DFT results

- HgTiN2(11-20) slab (P3m1, No. 156), d_slab = 5.1 Å: LDA calculated E_gap 1.3 eV